According to r2SCAN, Nb2CN (space group R-3m) has a calculated bandgap energy of 0.00 eV.